formula & space group & case & method & remark & result & measured \\
\hline
Ho$_2$Ge$_2$O$_7$ pyrogermanate & - & - & r2SCAN meta-GGA & without LO-TO splitting & maximum zone-center phonon frequency (no LO-TO splitting) 892 cm-1 & - \\
Ti3Os & Pm-3n & - & r2SCAN meta-GGA & - & ρ 8.87 g/cm3; energy relative to the most stable decomposition products 120 meV/atom; cohesion energy 5.86 eV per atom; density of states at the Fermi level 1.12 per eV per atom & - \\
delafossite CuRhO2 & R-3m & temperature: 300 & r2SCAN meta-GGA & - & largest principal value of the r2SCAN BTE lattice thermal conductivity tensor at room temperature 81.22 W/(m K); isotopically pure average lattice thermal conductivity at room temperature (r2SCAN, BTE) 82.62 W/(m K); fractional four-phonon contribution to the inverse lifetime of heat-carrying phonons at room temperature from Boltzmann transport theory at the r2SCAN level 19 %; phonon mean free path at 50% cumulative lattice thermal conductivity at room temperature (BTE, r2SCAN) 111.5 nm & - \\
chalcopyrite cadmium silicon arsenide & I$\bar{4}$2d & - & HSE06 hybrid DFT & - & theoretical E$_g$ (direct) 1.43 eV; ρ 5.03 g/cm3; energy relative to the most stable decomposition products -43 meV/atom & band gap 1.6 eV (chalcopyrite, 298 K), density 5.12 g/cm³ (chalcopyrite, 298 K, X-ray) \\